compound & symmetry & case & theory & remark & result \\
\hline
gaseous IrCp(C4H6) & - & name: (butadiene)(cyclopentadienyl)iridium & G0W0@ωB97X-D3(BJ)//ωB97X-D3(BJ) & not checked against measurements & binding energy of occupied level 13 (counted from the highest, with levels of like energy grouped) 14.2 eV; binding energy of occupied level 14 (counted from the highest, with levels of like energy grouped) 14.9 eV; binding energy of occupied level 15 (counted from the highest, with levels of like energy grouped) 16.6 eV; binding energy of occupied level 16 (counted from the highest, with levels of like energy grouped) 17.4 eV; binding energy of occupied level 17 (counted from the highest, with levels of like energy grouped) 17.8 eV; binding energy of occupied level 18 (counted from the highest, with levels of like energy grouped) 18.2 eV \\
amorphous mixed oxide of indium, gallium and zinc in the atomic proportions 1:1:2 & - & O atom (bonded to 1 In, 1 Ga and 1 Zn at 1.88 to 2.14 Å), melt-quench model no. 8, without defects & LAK on r²SCAN geometries & such values missed their lab check; a learned potential made the glass & quadrupole coupling C_Q of ¹⁷O 3.24 MHz \\
ordered Mg$_{0.5}$Zn$_{0.5}$O & Pmc2$_1$, #26 & beryllium dopant on a zinc site, ordered alloy & r2SCAN & - & distance from the Be atom to its nearest neighbour, O (charge +1) 1.59 Å; displacement of the Be atom from the lattice site (charge +1) 0.54 Å \\
adsorbate-free Ta(110) & - & C atom (bonded to H and 2 C, and to 2 Ta of the surface) of intact adsorbed hexafluoroacetylacetone (enol), coverage 0.81 × 10¹⁴ cm⁻² & r²SCAN on r²SCAN+rVV10 geometries & - & Bader charge of C (ground state) -0.43 e; Bader charge of C (with the core hole, counting its charge) -1.19 e; adsorbate's gain of Bader electrons with the core hole (which overstates the charge transfer) 0.70 \\
HfO$_2$ on SiO$_2$/Si(001) & - & Si atom (bonded to 1 O at 1.62 Å and 3 Si at 2.32 to 2.35 Å; bonded to the added O; 4.7 Å into the Si from the Si/SiO2 interface at the channel's upper face) at interstitial O (charge 0; 3.5 Å into the Si from the Si/SiO2 interface at the channel's upper face) in a stack & HSE06 ΔSCF & atoms' shifts narrowly missed their lab check; one small model of the interface; the frozen core made Si's shifts 12% too large in test molecules & core-level Si 2p binding-energy shift (relative to the same atom without the defect) 0.52 eV \\
gadolinium-doped HfO$_2$ in the polar Pca2_1 phase, Gd on 6.25% of cation sites with compensating V_O on 1.56% of O sites & - & (111)-oriented film at +2% epitaxial strain, biaxial, one Hf$_{30}$Gd$_2$O$_{63}$ special quasirandom structure, uniform switching through the Pbcm phase, oxygen ions passing through the cation planes & r2SCAN & the same calculation in r2SCAN+rVV10 missed its lab check; real films switch at far lower fields & intrinsic coercive field from the path's steepest slope (forward) 20.0 MV/cm; intrinsic coercive field from the path's steepest slope (backward) 19.2 MV/cm \\
reaction Co(acac)2* → Co(acac)* + acac* on Si-terminated CoSi2(111) precovered with 5.4 Cl per nm² & - & 1.49 nm² cell, acac: acetylacetonate & RPBE//rev-vdW-DF2 & a lower path may have been missed; DFT didn't follow the whole path & activation barrier from the adsorbed reactant 0.17 eV; energy of the transition state relative to the gas-phase reactant 0.23 eV \\
Zn$_2$SnO$_4$ (P$_{4122}$), with 12.5% of Zn replaced by Ge (3.1 × 10^21 cm^-3) & - & periodically repeated neutral dopants, site with 4 O neighbors and point symmetry 2, r2SCAN lattice constants of the pristine host, no SOC & HSE06 on r²SCAN geometries & not checked against measurements; another form is close in energy, and other methods may prefer it & shift on doping of the lowest level into which the valence band edge splits -0.064 eV; spectral weight of the lowest level into which the valence band edge splits 49 %; shift on doping of the second-lowest level into which the valence band edge splits 0.017 eV; spectral weight of the second-lowest level into which the valence band edge splits 41 % \\
near-interface Ge dangling-bond defect backed by one Ge and two Si at SiO$_2$ on relaxed Si$_{0.5}$Ge$_{0.5}$(001) & - & 1.4 Å into the Si0.5Ge0.5 from interface 1, total charge 0, reaction: Ge• + H2 → Ge-H + H & r²SCAN+rVV10 & one path at one site in one model; the same calculation in HSE06 missed its lab check & reaction energy from separated reactants to separated products 1.54 eV \\
WHBr$_4$ + SiH$_4$ → WH$_2$Br$_3$ + SiH$_3$Br (gas-phase ligand exchange) & - & - & transition-state theory with Eckart tunneling on r²SCAN-D4//ωB97X-D3(BJ) (ωB97X-V for some structures) & not checked against measurements; strong spin-orbit coupling is left out & log10 of the rate constant in cm³ molecule⁻¹ s⁻¹ (100 °C, high-pressure limit) -21.1; log10 of the rate constant in cm³ molecule⁻¹ s⁻¹ (200 °C, high-pressure limit) -19.5; log10 of the rate constant in cm³ molecule⁻¹ s⁻¹ (300 °C, high-pressure limit) -18.4; log10 of the rate constant in cm³ molecule⁻¹ s⁻¹ (400 °C, high-pressure limit) -17.6 \\
hexagonal GeO$_2$ & - & argon hopping between interstitial positions, path: the lowest for long-range travel along one line, charge 0 & PBEsol & not checked against measurements & lowest principal value of the saddle's elastic dipole less the ground state's orientation average (positive if it expands the crystal) -6.2 eV; middle principal value of the saddle's elastic dipole less the ground state's orientation average (positive if it expands the crystal) 1.4 eV; highest principal value of the saddle's elastic dipole less the ground state's orientation average (positive if it expands the crystal) 5.7 eV \\
sinoite (Si$_2$N$_2$O) & - & complex formed by an aluminum dopant on a silicon site and an aluminum dopant on a silicon site, charge -1, spin 1/2, about C1 symmetry, nucleus: N with 1 Si at 1.73 Å and 2 Al at 1.87 to 1.88 Å, with the most spin & HSE06 & - & net p spin on the atom (in its PAW sphere) 0.525 electrons \\
freestanding (110)-oriented film of TiO$_2$ in the α-PbO$_2$ structure (Pbcn, 4 cation layers thick) & - & orientation given for a 4.5 × 5.5 × 4.9 Å bulk cell, each surface carrying 3 adsorbed H$_2$O per 35 Å² & PBEsol on r²SCAN+rVV10 geometries & the same calculation in r2SCAN+rVV10 missed its lab check & surface energy (mean of both faces, relative to the crystal and free H2O at 0 K) -0.45 J/m²; energy change from the bare film (per H2O taken up, negative if favorable) -1.071 eV \\
Pd adatom at a close-packed Au(100) step & - & - & PBEsol & the same calculation in r2SCAN+rVV10 missed its lab check on barriers & hopping barrier on the upper terrace 0.972 eV; hopping barrier along the step's foot 0.560 eV; barrier for descending the step by a hop, from its upper edge 1.217 eV; Ehrlich-Schwoebel barrier by a hop (descent saddle less terrace saddle) 0.193 eV; barrier for descending the step by exchange, from its upper edge 0.567 eV; Ehrlich-Schwoebel barrier by exchange (descent saddle less terrace saddle) -0.458 eV \\
O$_3$ on Ir(211) with 1.6 preadsorbed MeCp ligands per nm² & - & slab area 1.82 × 10⁻¹⁴ cm² per cell & rev-vdW-DF2 & includes a transfer of charge that depends on the cell, and is probably overstated; an adsorbed state may be short-lived; only a state on top of the layer, and a chemisorbed one may have been missed; it may split as it lands & longest O-O bond length within the adsorbate 1.34 Å \\
reaction Co(CH$_2$CHCH$_2$)(CO)$_3$(g) + 3 H$_2$O$_2$(g) → Co(s) + 3 CO$_2$(g) + 3 CO(g) + 11/2 H$_2$(g) & - & - & r²SCAN+rVV10//rev-vdW-DF2 & this method missed its lab check, putting depositions too far uphill & electronic reaction energy -5.13 eV; reaction free energy with each gas at 1 bar (200 °C) -10.71 eV; reaction free energy with each gas at 1 bar (300 °C) -11.63 eV; reaction free energy with each gas at 1 bar (400 °C) -12.55 eV \\
adsorbate-free Ru(0001) & - & band of the symmetric C-H stretch of CH3 bonded to three Ru (one mode per cell) at the reacting site after the step OMe* → O* + CH3* (earlier: OMe is adsorbed alone), computational cell 1.0 nm² in area & PBEsol & the product may have lower forms & mean length of the stretching bonds 1.133 Å \\
monoclinic ZrO2 & P21/c & Si on Zr's site next to a vacancy of O, charge +1, spin 1/2, on the O site with 3 Zr at a mean 2.09 Å, about C1 symmetry, nucleus: Zr with 6 O at 2.03 to 2.29 Å, with the most spin & PBEsol on HSE06 geometries & hardly checked against measurements for such a metal; this charge is never the stable one; much of the isotropic part may be the PAW potential's error; the isotropic part is numerically unsure by about 3 MHz; the orbital term is left out, and may be large; the isotropic part lacks core polarization & isotropic ⁹¹Zr hyperfine coupling a -120 MHz \\
substitutional Ge on the Ga site near the interface of Al$_2$O$_3$ on cation-terminated In$_{0.5}$Ga$_{0.5}$As(001) & - & depth 3.6 Å in In$_{0.5}$Ga$_{0.5}$As from interface 1, upper cation-terminated In$_{0.5}$Ga$_{0.5}$As(001)/Al$_2$O$_3$ interface & TASK & one site in one model; shallow levels aren't counted & stable charge across the gap of In0.5Ga0.5As 1 e \\
C diffusion along the Σ17 (410)[001] symmetric tilt grain boundary in fcc Cu & - & - & r2SCAN & this method missed its lab check & migration barrier of the interstitial C (along [001]) 0.70 eV; migration barrier of the interstitial C (along [1-40]) 1.48 eV \\
Rh(CH$_2$CHCH$_2$)(CO)* fragmentation step giving Rh(CO)* + CH$_2$CHCH$_2$* on an Rh(100) slab & - & - & optB88-vdW//rev-vdW-DF2 & this method puts whole depositions too far uphill & reaction energy (each species adsorbed separately) 0.01 eV \\
monoclinic HfO$_2$(001) film on an amorphous SiO$_2$ substrate & - & Hf atom (bonded to 5 O at 2.07 to 2.31 Å and 1 Hf at 3.16 Å; 1.8 Å from the defect's centre; 1.6 Å into the monoclinic HfO2 from the interface) at an O vacancy (charge -1; spin moment 1 μB; 0.8 Å into the monoclinic HfO2 from the interface) in a stack & PBEsol ΔSCF on HSE06 geometries & atoms' shifts narrowly missed their lab check; one small model of the interface; the frozen core made Hf's shifts 21% too large in test molecules & initial-state part of the Hf 4f shift (relative to the same atom without the defect) -0.46 eV; final-state (screening) part of the Hf 4f shift (relative to the same atom without the defect) -0.68 eV \\
HfO$_2$/SiO$_2$ gate stack on Si$_{0.75}$Ge$_{0.25}$(001) biaxially strained to Si & - & O atom (bonded to 2 Si at 1.67 Å with an angle of 158°; 1.3 Å from the defect's centre; 0.4 Å into the Si0.75Ge0.25 from the Si0.75Ge0.25/SiO2 interface at the channel's upper face) at a Si vacancy (charge -1; spin moment 1 μB; 1.7 Å into the Si0.75Ge0.25 from the Si0.75Ge0.25/SiO2 interface at the channel's upper face) in a stack & HSE06 & one small model of the interface; the alloy is an ordered stand-in; atoms move off their sites & intrinsic-atomic-orbital (IAO) charge of O (ground state) -0.89 e \\
low quartz (SiO$_2$) & - & complex formed by a hafnium dopant on a silicon site and a fluorine interstitial defect, spin-polarized, total moment 0 μB at charge state +1 and 1 μB at charge state 0, not the lowest-energy structure but a metastable one at charge state 0 & HSE06 & it has rearranged away from the named sites; the same atoms are lower as another defect; the carrier changes its orbital on the way; one vibration describes it poorly; such barriers missed their lab check, and real ones can be far lower & classical capture barrier from the configuration-coordinate curves (hole capture at charge 0) 1.12 eV \\